Computed values

[PBE+D3(BJ)] monoclinic molybdenum chromium oxide MoCrO6 (#6): calculated band gap Eg = 2.02 eV
[PBEsol+D3] ZnSiO3 (Imm2), +1% biaxial strain in the (010) plane: calculated band gap Eg = 2.58 eV
[PBE+D4] orthorhombic ordered InP0.8As0.2 (#44), +3% [010] uniaxial strain, lateral dimensions fixed (remark: doubtful: so small a gap may close between the k-points): calculated band gap Eg = 0.09 eV
[DFT-PBEsol] CaMg2Sb2 (P-3m1): calculated band gap Eg = 0.71 eV
[HSE06+D3(BJ)-ATM] Al2SeS (P-3m1), on the lattice of Ga2SeS: calculated band gap Eg = 1.73 eV
[HSE06@PBE] orthorhombic Sn2SbS2Br3 (#36), in the unit cell of Sn2SbS2I3: calculated band gap Eg = 1.39 eV
[DFT-PBE] cubic AlSb (aluminum antimonide) (#205): calculated band gap Eg = 0.00 eV; vs measured: AlSb (sphalerite, F-43m): band gap 1.6 eV (298 K)
[DFT-PBEsol] orthorhombic ordered Sc0.5In0.5N (#31), uniaxially strained by +2.4% along [001]: calculated band gap Eg = 1.43 eV
[DFT-PBE] tetragonal yttrium gallium nitride YGaN2 (#141): calculated band gap Eg = 1.66 eV
[DFT-PBEsol] monoclinic lead zirconium titanium oxide Pb3ZrTi2O9 (#8): calculated band gap Eg = 2.09 eV
[DFT (LDA)] cubic potassium silver indium chloride K2AgInCl6 (#225): calculated band gap Eg = 0.59 eV
[HSEsol] HfTiSi2O8 (I-4m2), +1.2% biaxial strain in the (001) plane: calculated band gap Eg = 3.97 eV